| formula | space group | case | theory | remark | E_f [eV] |
|---|---|---|---|---|---|
| Mg2Zn4SeTe5 | P3m1 | neutral Zn-on-Mg antisite (site 1 of 2), 36-atom cell, from the pure elements | DFT (PBEsol) | - | 0.79 |
| IrGe2 | No. 225 | neutral vacant iridium site, 24-atom cell, Ge-rich | DFT (PBEsol) | - | 1.22 |
| Zr5TaGe4 | No. 83 | neutral germanium self-interstitial, 30-atom cell, from the pure elements | hybrid DFT (HSE06) | doubtful: it includes the strain energy of another functional's geometry | 0.13 |
| MgRh2Al | No. 225 | neutral oxygen interstitial, 32-atom cell, from the pure elements | DFT (LDA) | doubtful: it includes the strain energy of another functional's geometry | -0.95 |
| GaB4P4Sb | No. 82 | neutral vacant phosphorus site, 30-atom cell, from the pure elements | N12 | doubtful: it includes the strain energy of another functional's geometry | 4.69 |
| RaAlO6I | No. 149 | neutral iodine self-interstitial, 27-atom cell, from the pure elements | hybrid DFT (HSE06) | doubtful: it includes the strain energy of another functional's geometry | 4.23 |
| Ti2Ru3Ir3Al4 | No. 44 | neutral aluminum on the ruthenium site (site 2 of 3), 24-atom cell, from the pure elements | SCAN | doubtful: it includes the strain energy of another functional's geometry | 1.57 |
| In3GaAl3P7 | No. 44 | neutral vacant indium site (site 3 of 3), 28-atom cell, from the pure elements | rev-vdW-DF2 | doubtful: it includes the strain energy of another functional's geometry | 3.91 |
| Pd3Sb2 | Ibam | neutral Pd interstitial, 30-atom cell, Pd-rich | PET-OMat-S (machine-learned potential) | - | 0.50 |
| Mg2YPd5 | I4/mmm | neutral Pd vacancy (next to 4 Mg, 6 Pd and 2 Y), 32-atom cell, from the pure elements | DFT (PBEsol) | - | 1.73 |
| ZrFe4Al8 | No. 12 | neutral vacant aluminum site (12-fold site), 26-atom cell, from the pure elements | DFT (PBEsol) | doubtful: it relaxed to a cell whose proportions differ from the given one's by over 8% | 2.60 |
| Ge8SSe6Te | P1 | neutral Ge vacancy (site 4 of 8), 32-atom cell, from the pure elements | hybrid DFT (HSE06) | doubtful: it includes the strain energy of another functional's geometry | 0.11 |
| Pt4SSe2Te5 | No. 156 | neutral vacant selenium site (site 2 of 2), 36-atom cell, from the pure elements | SevenNet-0 (machine-learned potential) | doubtful: it includes the strain energy of another functional's geometry | 0.59 |
| Ca2AgIn5 | I4/mmm | neutral In interstitial, 32-atom cell, from the pure elements | DFT (r2SCAN) | doubtful: a reported test of magnetic order or of stability may not show what is said of it | -0.71 |
| Sr2Zn4InAl3 | No. 115 | neutral vacant aluminum site (4-fold site), 30-atom cell, from the pure elements | SevenNet-0 (machine-learned potential) | - | 0.55 |
| InAl2NAs2 | No. 119 | neutral vacant arsenic site, 30-atom cell, from the pure elements | DFT (r2SCAN) | - | 1.24 |
| PtSe | No. 84 | neutral selenium on the platinum site (site 1 of 3), 32-atom cell, Se-rich | PET-MAD-S 1.6 (machine-learned potential) | - | 0.58 |
| Mg2SnZnO4 | No. 6 | neutral zinc on the magnesium site (site 1 of 2), 32-atom cell, from the pure elements | DFT (PBEsol) | - | 2.39 |
| CrAs2 | Pnn2 | neutral Cu interstitial, 36-atom cell, As-rich | SevenNet-l3i5 (machine-learned potential) | - | 0.66 |
| B3P2As | No. 25 | neutral arsenic on the boron site (site 3 of 4), 24-atom cell, from the pure elements | MS2 | doubtful: it includes the strain energy of another functional's geometry | 4.35 |
| Sr2Pd5P2 | No. 123 | neutral vacant palladium site (12-fold site), 36-atom cell, from the pure elements | hybrid DFT (HSE06) | doubtful: it includes the strain energy of another functional's geometry | 1.17 |
| Pb7SSe2Te4 | No. 1 | neutral lead self-interstitial, 28-atom cell, from the pure elements | DFT (LDA) | doubtful: it includes the strain energy of another functional's geometry | 1.82 |
| PbC2N2S2 | No. 15 | neutral nitrogen on the sulfur site, 28-atom cell, from the pure elements | SevenNet-l3i5 (machine-learned potential) | - | 1.41 |
| InGa5As5Sb | No. 6 | neutral vacant gallium site (site 2 of 5), 24-atom cell, from the pure elements | DFT (PBEsol) | doubtful | 2.91 |
| VAl4O7 | No. 63 | neutral oxygen self-interstitial, 24-atom cell, from the pure elements | DFT (r2SCAN) | - | -2.48 |
| Fe2RhPd | No. 123 | neutral rhodium on the iron site, 32-atom cell, from the pure elements | DFT (PBEsol) | - | 0.21 |
| Mg11YCu | No. 12 | neutral yttrium on the copper site, 52-atom cell, from the pure elements | MS-PBEl | doubtful: it includes the strain energy of another functional's geometry | 1.18 |
| TaW7 | P-4m2 | neutral W vacancy (site 3 of 3), 32-atom cell, W-rich | DFT (r2SCAN) | - | 4.25 |
| Ti2Ru2NiAl | P3m1 | neutral Al vacancy, 36-atom cell, from the pure elements | hybrid DFT (HSE06) | doubtful: it includes the strain energy of another functional's geometry | 3.27 |
| Rb2ThSnS4 | No. 10 | neutral vacant rubidium site (site 1 of 2), 32-atom cell, from the pure elements | hybrid DFT (HSE06) | doubtful: it includes the strain energy of another functional's geometry | 2.63 |
| K3Ir2O6 | R-3 | neutral Ir vacancy (site 2 of 3), 44-atom cell, from the pure elements | PET-OMat-S (machine-learned potential) | - | 2.43 |
| Sr2Ir4InGe3 | No. 115 | neutral vacant iridium site (site 2 of 3), 30-atom cell, from the pure elements | hybrid DFT (HSE06) | doubtful: it includes the strain energy of another functional's geometry | 1.70 |